- tetragonal CuAl₂PSe₂ (No. 119): hybrid DFT (HSE06) calculated energy gap 2.11 eV
- trigonal BaTiV₂O₈ (No. 164): TASK me* 1.12 mₑ
- monoclinic Zr₄HfAlN₆ (No. 12), (001) in-plane biaxial strain of +1%: DFT (r2SCAN) volume 13.0 Å³/atom
- tetragonal In₄GaAs₅ (No. 82): PET-OMat-S (machine-learned potential) elastic constant C44 35.60 GPa, ν_VRH 0.272, empirically estimated Vickers hardness 4.087 GPa, longitudinal acoustic velocity (polycrystalline average) 4.042 km/s, polycrystalline transverse sound velocity 2.263 km/s, Debye temperature (elastic) 245.8 K
- Ge2TeS3 (C2), -1% uniaxial strain along [010]: DFT-PBEsol (remark: doubtful) hole effective mass (harmonic mean over directions) 0.842 mₑ
- tetragonal Mn₂Fe₂PtNi₃ (No. 107): WC average DOS within approximately ±0.2 eV of the Fermi level 1.113 states/eV per atom, electron spin polarization in an energy window around EF 25.66 %, largest atomic spin magnetic moment 2.662 Bohr magnetons
- BaSiO3 (R-3m), +1.5% biaxial strain in the (0001) plane, other dimensions held: TM hole effective mass (harmonic mean over directions) 1.832 mₑ
- HgIn4P4Se (R3m), on the lattice of HgIn4P4S: DFT-PBEsol me* 0.03 mₑ
- orthorhombic K₂FeSe₂ (No. 72): DFT-PBEsol Debye temperature (elastic) 195.0 K
- CuNb (Pm-3m): DFT (LDA) average DOS within approximately ±0.2 eV of the Fermi level 0.653 states/eV per atom, Fermi velocity averaged over the Fermi surface 4.414 10⁵ m/s
- orthorhombic Ba₂Lu₂O₅ (No. 46): DFT-PBEsol E_form -3.20 eV atom⁻¹
- monoclinic Sn₃GeSi₈ (No. 8), -0.75% uniaxial strain parallel to [001]: DFT-PBEsol volume 25.0 Å³/atom